DFT results

Formula, Symmetry, System, Theory, Remark, Mobility of electrons from a full-matrix-element calculation [cm²/Vs]
monoclinic germanium dibromide (GeBr₂), #11, carriers: electrons, "full matrix elements in PBEsol, on HSE06's bands", -, 80
c-zirconium(IV) nitride, #220, carriers: electrons, "full matrix elements in PBEsol, on HSE06's bands", -, 500
TlTbTe2, R-3m, -, "full matrix elements in PBEsol, on HSE06's bands", -, 41
orthorhombic copper aluminum disulfide (CuAlS₂), #26, carriers: electrons, "full matrix elements in PBEsol, on HSE06's bands", -, 540
SnSi, F-43m, carriers: electrons, "full matrix elements in PBEsol, on HSE06's bands", -, 820
cubic HgZn₃S₄, #215, carriers: electrons, "full matrix elements in PBEsol, on HSE06's bands", -, 410
trigonal CdZnSe₂, #156, carriers: electrons, "full matrix elements in PBEsol, on HSE06's bands", -, 850
Zn2AuAlSe4, I-42m, carriers: electrons, "full matrix elements in PBEsol, on HSE06's bands", -, 760
NaPrCd2S4, P-3m1, carriers: electrons, "full matrix elements in PBEsol, on HSE06's bands", -, 170
cubic LiTaCoGa, #216, carriers: electrons, "full matrix elements in PBEsol, on HSE06's bands", -, 22
delafossite silver aluminate, #166, carriers: electrons, "full matrix elements in PBEsol, on HSE06's bands", -, 130
WSeS, R3m, carriers: electrons, "full matrix elements in PBEsol, on HSE06's bands", not converged, 590